Cs2K2ZnP2 (cesium potassium zinc phosphide) (R-3m) by HSE06 -> volume 39.2 Å³/atom
intermetallic Ba2ZnIn (P4/mmm) by PBEsol (remark: without LO-TO splitting) -> highest zone-center phonon 104 cm-1
CaLaAgS3 (P21/m) by PET-OMat-S (machine-learned potential) -> formation energy -1.62 eV/atom
Cs2RbTlPd2S4 (Cm) by PBEsol -> bulk modulus 27 GPa